amorphous InGaZnO4 quenched at 270 K/ps, O atom (bonded to 2 In and 1 Ga; 3.09 Å from the defect) at an O vacancy holding one H (charge -1; as H on metal; the missing O was bonded to 2 In and 2 Zn; nearest metals Zn at 1.8 Å, In at 2.1 Å, Zn at 2.1 Å, In at 2.4 Å and Ga at 3.3 Å) | HSE06 on r2SCAN geometries (remark: such values missed their lab check; a learned potential made the glass; it may ionize in a larger cell; metals trap two of the electrons, and in HSE06 such forms are almost never as stable as charge +1) | ¹⁷O C_Q: 5.04 MHz
gas-phase silylation Ru(C2H5)Cp(CO)2 + Si2H6 → Ru(SiH3)Cp(CO)2 + SiH3CH2CH3 | ωB97X-D3(BJ) | entropy of activation at 298 K and 1 bar (singlet pathway, from separated reactants): -186.3 J/(mol K) | ΔZPVE from the separated reactants to the singlet TS: 6.0 kJ/mol
Si vacancy near the interface of coherently strained Si0.75Ge0.25 on a Si(001) substrate, 3.4 Å into the Si from interface 1, at a site bonded to 4 Si | HSE06 (remark: one site in one model) | integrated spin density in charge state +2: 0.00 μB | d_min(Si–Si) across the vacancy, q = +2: 3.88 Å
pristine W(110) compared with an amorphous Si3N4 surface carrying 4.3 NH2 and 4.3 NH groups per nm², initial uptake of tetrakis(dimethylamido)molybdenum after the inhibitor bis(dimethylamino)dimethylsilane (100 Pa; a full layer wherever it stays), precursor gas at 10 Pa | transition-state theory on rev-vdW-DF2//r2SCAN+rVV10 (no better than guessing on published processes) (remark: this method missed its lab check on sticking probabilities; first steps on ideal surfaces, not a film's selectivity; one patch of a glass that a learned potential made; the reference surface relaxed to a lower form; the slab has a lower form; this approach missed its lab check on selectivity; uptake on W(110) may be too high) | lg of the substrate-to-substrate uptake rate ratio, W(110) divided by Si3N4, T = 150 °C: -16.2 | lg of the substrate-to-substrate uptake rate ratio, W(110) divided by Si3N4, T = 250 °C: -13.8 | lg of the substrate-to-substrate uptake rate ratio, W(110) divided by Si3N4, T = 350 °C: -12.1
gadolinium-doped ZrO2 in the polar Pca2_1 phase, Gd on 12.5% of cation sites with compensating V_O on 3.12% of O sites, (111) film, 0% biaxial strain, Zr28Gd4O62 SQS cell, single domain, axis 1 = long axis, axis 3 ∥ P (fluorite reference) | r2SCAN+rVV10 (remark: not checked against measurements; a more distorted form of the stress-free polar phase is lower) | piezoelectric coefficient e31: -0.14 C m⁻² | piezoelectric coefficient e32: -1.12 C m⁻² | piezoelectric coefficient e15: 0.04 C m⁻² | piezoelectric coefficient e24: 0.85 C m⁻²
reaction 1/2 [RhCl(CO)2]2(g) + 1/2 chd(g) → Rh(s) + 1/2 C6H6(g) + 2 CO(g) + HCl(g), chd: 1,3-cyclohexadiene | RPBE//rev-vdW-DF2 (remark: this method missed its lab check, putting depositions too far uphill) | electronic reaction energy ΔE_r: 1.53 eV | thermodynamic driving force as ΔG of reaction at 200 °C, each gas at 1 bar: -0.30 eV | thermodynamic driving force as ΔG of reaction at 300 °C, each gas at 1 bar: -0.64 eV | thermodynamic driving force as ΔG of reaction at 400 °C, each gas at 1 bar: -0.97 eV
4H-SiC, Ti_i, most stable configuration on the diffusion path | PBEsol (remark: not checked against measurements) | trace of the relaxation volume tensor for q = +2, E_F at the VBM: 12.2 Å^3 | relaxation volume at charge +2, Fermi level at the bottom of the conduction band: 12.6 Å^3
atomic F adsorbed on Si/Ti-terminated C54-TiSi2(131) (axes a < b < c) | optB88-vdW//rev-vdW-DF2 (remark: the same calculation in rev-vdW-DF2 missed its lab check) | E_ad (negative = bound): -5.90 eV | formation energy relative to HF(g) and H2(g): -2.10 eV
Ru(cod)(CO)3 adsorbed on Ru(0001), cod: 1,5-cyclooctadiene | detailed balance with unit sticking on RPBE//rev-vdW-DF2 (remark: the same calculation in rev-vdW-DF2 missed its lab check on binding energies; a ligand is bound by another atom than usual) | log10(k_des/s⁻¹) at 200 °C: 6.3 | log10(k_des/s⁻¹) at 300 °C: 8.8 | log10(k_des/s⁻¹) at 400 °C: 10.5
cyclo[CH(O)CHCHCHCH]* + O* → cyclo[CCHCH(O)CHCH]* + OH* on W(110) | RPBE//rev-vdW-DF2 (remark: not checked against measurements) | ΔE_rxn (species adsorbed separately): 1.12 eV
one Ge atom filling a single Co vacancy 3.8 Å beneath the Si-terminated (111) facet of CoSi2 | RPBE on rescaled rev-vdW-DF2 geometries (remark: the same calculation in rev-vdW-DF2 missed its lab check on pure metals; the thin clean slab is slightly more stable with its upper planes slid) | Ge-for-Co substitutional energy E_subst (reference states: pure solid Ge, pure ferromagnetic solid Co): 2.32 eV
a-In-Zn-O (cation ratio In:Zn = 1:3), O atom (bonded to 2 In and 2 Zn; 3.49 Å from the defect) at interstitial H (charge -1; as a hydroxyl; nearest metals Zn at 2.2 Å, Zn at 2.3 Å, In at 2.5 Å, In at 2.6 Å and In at 2.6 Å) | r2SCAN (remark: not checked against measurements; a learned potential made the glass; it may ionize in a larger cell; metals trap two of the electrons, and in HSE06 such forms are almost never as stable as charge +1; includes a lasting rearrangement of the glass; without the cell's charged background, about 0.2 eV higher per unit of positive charge; with the core hole its sign may differ) | initial-state O 1s binding energy relative to the average for oxygen in the defect-free film: 0.28 eV | initial-state contribution to the O 1s binding energy shift, referenced to the same atom with no defect present: -0.17 eV
the first transition state in the aqueous cleavage of the Si-O bond of SiF3-OSi(OH)3 (a cluster model of SiO2) by NH2O⁻, 3 further explicit waters, etchant at 1 mol/L, associative path; at this point: Si-O forms and H transfer | ωB97M-V/SMD//B3LYP-D4 | bond order (Wiberg) of the Si–O linkage to the departing fragment: 0.79 | q_IAO(central Si): 2.05 e | IAO-derived partial atomic charge on the O being displaced: -1.03 e | Wiberg bond index of the forming Si–O bond: 0.25
alpha-Ti in P63/mmc, Pt on Ti's site | r2SCAN (remark: the same calculation in PBEsol missed its lab check) | relaxation volume ΔV_rel: -4.9 Å^3 | formation energy sensitivity to equibiaxial tensile strain in the (001) plane, ∂E_form/∂ε: 48 meV/% | formation energy change per unit tensile strain under [100] uniaxial stress: 15 meV/%
amorphous In-Ga-Zn oxide (In:Ga:Zn = 2:2:1), Zn atom (bonded to 4 O at 1.93 to 1.96 Å), defect-free, quenched sample 8 | r2SCAN (remark: such values missed their lab check; a learned potential made the glass) | C_Q (e²qQ/h) of ⁶⁷Zn: -7.6 MHz | quadrupole asymmetry parameter η: 0.57
aqueous-phase reaction between H2O2 and Ge(OH)(GeH3)3 forming H2O and Ge(OOH)(GeH3)3, undissociated species, c = 1 mol/L, pure H2O as implicit solvent only | PBE0-D3(BJ)/SMD//B3LYP-D4 (remark: checked against only a few measurements) | reaction free energy at 25 °C: 3.5 kJ/mol
the reaction CH2C(C)O* + O* → CHC(C)O* + OH* on Mo(110) | rev-vdW-DF2 | C-H bond length in the transition state (breaking bond): 1.68 Å | length of the forming H-O bond in the transition state: 1.11 Å | ν‡ (magnitude of the imaginary frequency, fixed slab): 781 1/cm | total net Bader charge of the adsorbed species in the TS geometry: -2.65 e | zero-point energy correction to the forward activation energy: -0.15 eV
initially clean Al(110) after adsorption of 6.7 H atoms per nm², removal of one surface atom as AlH(g), 0.90 nm² slab cell | rev-vdW-DF2//r2SCAN+rVV10 (remark: not checked against measurements; a rebuilt layer, which a real surface needn't reach; an upper bound) | removal energy at the easiest site found, with any ligands taken from the surface: 3.15 eV
bare TiN(100), C atom (bonded to 3 F and C) of intact adsorbed CF3COOH, coverage 0.86 per nm² | r2SCAN ΔSCF on r2SCAN+rVV10 geometries (remark: not checked against measurements; at best metastable, as a reacted form is lower) | binding-energy shift ΔE_B of the C 1s level from that of C bound to 3 F and one C in gaseous CF3COOH after addition of the adsorbate-free surface's work function φ: -3.63 eV | carbon 1s binding energy shift excluding final-state relaxation (measured from C with 3 F and one C as bonded neighbours in CF3COOH vapour, aligned to the vacuum level by adding the adsorbate-free work function): -0.86 eV | final-state contribution to the C 1s core-level shift relative to C bonded to 3 F and C in gas-phase CF3COOH after adding the work function of the adsorbate-free surface: -2.77 eV
methyl-terminated amorphous SiO2 with residual OH (2.8 Si-CH3 and 1.4 OH per nm²), a model of SiOCH, reaction O-H* + CoCp2 → O-Co(C5H5)* + CpH (CoCp2 = bis(cyclopentadienyl)cobalt), 1.45 nm² periodic slab, gas held at 10 Pa | transition-state theory on rev-vdW-DF2//r2SCAN+rVV10 (remark: this method missed its lab check on sticking probabilities; a spin crossing wasn't calculated; its electronic state is in doubt; one patch of a glass that a learned potential made; the slab may have a lower form) | log10 of the site-normalised net rate (s⁻¹) at 150 °C, parallel reactions not considered: -11.0 | log10 of the site-normalised net rate (s⁻¹) at 250 °C, parallel reactions not considered: -8.1 | log10 of the site-normalised net rate (s⁻¹) at 350 °C, parallel reactions not considered: -6.1 | log10 of the site-normalised net rate (s⁻¹) at 450 °C, parallel reactions not considered: -4.9
Si(111) with every top Si atom bearing a single Cl, etch step Cl2(g) → Cl (held as an anion, near the surface but with no covalent bond to it) + Cl (on its neighbour Si and the site's own Si), with the surface's Si-Si (the named bond) parted (the first reaction of Cl2 near the Si-Si back bond of (*Si)2SiCl2; once the site has reacted with 1 Cl2), 1.15 nm² slab cell | rev-vdW-DF2//r2SCAN+rVV10 (remark: not checked against measurements; an adsorbed atom starts beneath the surface; includes the strain of a crowded layer) | E_ads before reaction (negative = bound): -0.19 eV | energy of reaction, separated reactants to product: -0.26 eV
TaAl3 in I4/mmm, D022 structure, in shear on (010) along [100], other stresses relaxed | RPBE | true shear stress τ at γ = 21%: 20.4 GPa | true shear stress τ at γ = 24.5%: 20.9 GPa | true shear stress τ at γ = 28%: 20.2 GPa
gaseous ReCl4, name: rhenium tetrachloride | ωB97M-V//ωB97X-D3(BJ) (remark: not checked against measurements) | ionization energy without geometry relaxation: 8.94 eV | adiabatic ionization potential: 8.37 eV | EA_v: 2.75 eV | electron affinity E(optimized neutral) − E(optimized anion): 3.66 eV | E(neutral) − E(anion) at the anion's equilibrium geometry: 4.55 eV
clean Si0.75Ge0.25(001)-2×1, band of the Si-Si stretch of SiH2 bonded to two Si (mixed with the motion of the slab's own bonds; Si-Si stretch of SiH2 bonded to Si; one mode per cell) at the reacting site after the step Si2H6(g) → Si2H5* + H* (at the two atoms of one dimer (bare Si and bare Si)), 2.4 nm² cell | r2SCAN+rVV10 (remark: the product may have lower forms) | harm. freq.: 460 1/cm
[Si(C2H4NO2)(OH)4]- (solvent: water), trigonal bipyramidal, singlet, ligand bound by 1 amine N; ligand, in any protonation state: glycinate | ωB97M-V/SMD//B3LYP-D4 with no outer waters | HOMO level: -9.844 eV | energy of the lowest unoccupied molecular orbital (which may be diffuse): 0.777 eV | ΔE_solv (continuum model): -297.3 kJ/mol | electric dipole moment μ (centre-of-mass origin): 10.86 D
gaseous PdS⁻, doublet, anion of: palladium monosulfide | ωB97X-D3(BJ) | R_Pd–S: 2.149 Å
a-In-Zn-O (cation ratio In:Zn = 1:1), O atom (bonded to 3 In and 1 Zn; 3.45 Å from the defect) at an O vacancy (charge +2; the missing O was bonded to 1 In and 3 Zn; nearest metals Zn at 2.0 Å, Zn at 2.2 Å, Zn at 2.5 Å, In at 2.6 Å and Zn at 3.4 Å) | r2SCAN (remark: such values missed their lab check; a learned potential made the glass) | ¹⁷O C_Q: -1.79 MHz | quadrupole asymmetry parameter η: 0.64
Cu in Fm-3m, interstitial N paired with Cl substituting for Cu, 3.84 Å pair in a 108-site cell, 1 host atom common to both first shells, N–Cu coordination number 6 | r2SCAN | d_min(N-Cu): 1.90 Å
amorphous hydrogenated silicon carbide (a-SiC:H) containing 42 at.% hydrogen (Si40C44H60 model), reaction Si-Si + H2 → Si-H + H-Si of one molecule with one Si-Si bond, at one 2.29 Å bond picked for a low transition state, with the attacked Si bonded to 2 C and 2 Si, and the leaving Si to 1 H, 2 C and 1 Si at angles of 94°, 107° and 116° to the bond | transition-state theory on r2SCAN+rVV10 (remark: not checked against measurements; the glass is a bond-switching model; other bonds change too; no tunnelling or back reaction) | log10 of the frequency factor in s⁻¹ at 900 °C, zero-point term included: 11.9
gaseous Cu(acac)(NCMe), name: (acetonitrile)(acetylacetonato)copper | ωB97M-V without VV10//ωB97X-D3(BJ) (remark: not checked against measurements) | isotropic static electronic polarizability: 19.4 Å^3
free-standing HfO2 slab (parent phase: monoclinic P21/c, orientation: (110), cation layers: 16), before adsorption | LDA on r2SCAN+rVV10 geometries (remark: not checked against measurements) | E_surf (mean of both faces): 1.72 J/m2 | energy measured from that of the bulk P21/c monoclinic structure: 254.1 meV per cation | size of the vacuum-level shift from one face to the other: 0.00 eV
bare monoclinic ZrO2(-111), intact adsorbed Mo(CO)6, coverage 0.75 per nm² | r2SCAN on r2SCAN+rVV10 geometries | adsorbate-induced VL shift vs. the surface before adsorption: 0.56 eV